DFT results

## layer of atomic N on the Si-terminated tetragonal WSi2(112) surface, N coverage of 9.7 atoms/nm²
rev-vdW-DF2 results
remark: this method missed its lab check on pure metals; the layer reconstructs the surface, and other reconstructions may be lower; metastable, as a structure with one of the layer's atoms under the surface lies lower
mean adsorption energy per N atom (N taken from gaseous NH3 minus 3/2 H2, negative if exothermic): 0.03 eV